Computed values

According to G0W0@r2SCAN (with r2SCAN's spin-orbit coupling added), Tl3(BH4)Br2 (Cmcm, no. 63) has a calculated smallest direct gap from G0W0 with spin-orbit coupling of 3.98 eV and a calculated E_g,dir − E_g (G0W0+SOC) of 0.10 eV.
At the G0W0@r2SCAN (with r2SCAN's spin-orbit coupling added) level, NaBa2NH2 (P-3m1, no. 164) shows a calculated smallest direct gap from G0W0 with spin-orbit coupling of 2.36 eV and a calculated E_g,dir − E_g (G0W0+SOC) of 0.10 eV.
According to G0W0@r2SCAN (with r2SCAN's spin-orbit coupling added), TlSbO3 (R-3, no. 148) has a calculated smallest direct gap from G0W0 with spin-orbit coupling of 4.44 eV and a calculated E_g,dir − E_g (G0W0+SOC) of 0.00 eV.
According to G0W0@r2SCAN (with r2SCAN's spin-orbit coupling added), BaBi2S4 (Pnma, no. 62) has a calculated smallest direct gap from G0W0 with spin-orbit coupling of 1.55 eV and a calculated E_g,dir − E_g (G0W0+SOC) of 0.14 eV.
According to G0W0@r2SCAN (with r2SCAN's spin-orbit coupling added), AgTaO3 (R-3c, no. 167) has a calculated smallest direct gap from G0W0 with spin-orbit coupling of 3.63 eV and a calculated E_g,dir − E_g (G0W0+SOC) of 0.04 eV.
According to G0W0@r2SCAN (with r2SCAN's spin-orbit coupling added), SrTiGeO5 (Cc, no. 9) has a calculated smallest direct gap from G0W0 with spin-orbit coupling of 5.24 eV and a calculated E_g,dir − E_g (G0W0+SOC) of 0.14 eV.
At the G0W0@r2SCAN (with r2SCAN's spin-orbit coupling added) level, Cd(IO3)2 (P21, no. 4) shows a calculated smallest direct gap from G0W0 with spin-orbit coupling of 5.54 eV and a calculated E_g,dir − E_g (G0W0+SOC) of 0.03 eV.
According to G0W0@r2SCAN (with r2SCAN's spin-orbit coupling added), CsSnI2Cl (Pmc21) has a calculated smallest direct gap from G0W0 with spin-orbit coupling of 1.77 eV and a calculated E_g,dir − E_g (G0W0+SOC) of 0.00 eV.
According to G0W0@r2SCAN (with r2SCAN's spin-orbit coupling added), ferroelectric LiNbO3 (R3c) has a calculated smallest direct gap from G0W0 with spin-orbit coupling of 5.41 eV and a calculated E_g,dir − E_g (G0W0+SOC) of 0.08 eV.
According to G0W0@r2SCAN (with r2SCAN's spin-orbit coupling added), tetragonal BiOBr (P4/nmm, no. 129) has a calculated smallest direct gap from G0W0 with spin-orbit coupling of 3.50 eV and a calculated E_g,dir − E_g (G0W0+SOC) of 0.34 eV.
At the G0W0@r2SCAN (with r2SCAN's spin-orbit coupling added) level, rhombohedral CsPbF3 shows a calculated smallest direct gap from G0W0 with spin-orbit coupling of 5.32 eV and a calculated E_g,dir − E_g (G0W0+SOC) of 0.02 eV.
According to G0W0@r2SCAN (with r2SCAN's spin-orbit coupling added), NaSnAs (P63mc) has a calculated smallest direct gap from G0W0 with spin-orbit coupling of 1.53 eV and a calculated E_g,dir − E_g (G0W0+SOC) of 0.35 eV.
At the G0W0@r2SCAN (with r2SCAN's spin-orbit coupling added) level, NaSbP2Se6 (P21/c, no. 14) shows a calculated smallest direct gap from G0W0 with spin-orbit coupling of 2.44 eV and a calculated E_g,dir − E_g (G0W0+SOC) of 0.02 eV.
According to G0W0@r2SCAN (with r2SCAN's spin-orbit coupling added), Li2PbSnS4 (I-42m, no. 121) has a calculated smallest direct gap from G0W0 with spin-orbit coupling of 2.58 eV and a calculated E_g,dir − E_g (G0W0+SOC) of 0.10 eV.
According to G0W0@r2SCAN (with r2SCAN's spin-orbit coupling added), TlCl3 (C2/m, no. 12) has a calculated smallest direct gap from G0W0 with spin-orbit coupling of 4.14 eV and a calculated E_g,dir − E_g (G0W0+SOC) of 0.13 eV.
According to G0W0@r2SCAN (with r2SCAN's spin-orbit coupling added), CaHgCl4 (P4/nbm) has a calculated smallest direct gap from G0W0 with spin-orbit coupling of 5.02 eV and a calculated E_g,dir − E_g (G0W0+SOC) of 0.06 eV.
According to G0W0@r2SCAN (with r2SCAN's spin-orbit coupling added), CsLiMoO4 (Cm, no. 8) has a calculated smallest direct gap from G0W0 with spin-orbit coupling of 7.46 eV and a calculated E_g,dir − E_g (G0W0+SOC) of 0.01 eV.
According to G0W0@r2SCAN (with r2SCAN's spin-orbit coupling added), Ca3GaAs3 (Pnma, no. 62) has a calculated smallest direct gap from G0W0 with spin-orbit coupling of 1.27 eV and a calculated E_g,dir − E_g (G0W0+SOC) of 0.00 eV.
According to G0W0@r2SCAN (with r2SCAN's spin-orbit coupling added), Cs2SnBi2 (Ibam, no. 72) has a calculated smallest direct gap from G0W0 with spin-orbit coupling of 0.88 eV and a calculated E_g,dir − E_g (G0W0+SOC) of 0.00 eV.
At the G0W0@r2SCAN (with r2SCAN's spin-orbit coupling added) level, CsIBr2 (R-3m) shows a calculated smallest direct gap from G0W0 with spin-orbit coupling of 4.25 eV and a calculated E_g,dir − E_g (G0W0+SOC) of 0.33 eV.
At the G0W0@r2SCAN (with r2SCAN's spin-orbit coupling added) level, BaAl2Se4 (P4/nbm, no. 125) shows a calculated smallest direct gap from G0W0 with spin-orbit coupling of 4.77 eV and a calculated E_g,dir − E_g (G0W0+SOC) of 0.11 eV.
At the G0W0@r2SCAN (with r2SCAN's spin-orbit coupling added) level, Cd2SeCl2 (P-3m1, no. 164) shows a calculated smallest direct gap from G0W0 with spin-orbit coupling of 2.57 eV and a calculated E_g,dir − E_g (G0W0+SOC) of 0.03 eV.
According to G0W0@r2SCAN (with r2SCAN's spin-orbit coupling added), Tl2WO4 (P-3m1) has a calculated smallest direct gap from G0W0 with spin-orbit coupling of 5.04 eV and a calculated E_g,dir − E_g (G0W0+SOC) of 0.20 eV.
At the G0W0@r2SCAN (with r2SCAN's spin-orbit coupling added) level, MgIn2Se4 (R-3m) shows a calculated smallest direct gap from G0W0 with spin-orbit coupling of 1.61 eV and a calculated E_g,dir − E_g (G0W0+SOC) of 0.00 eV.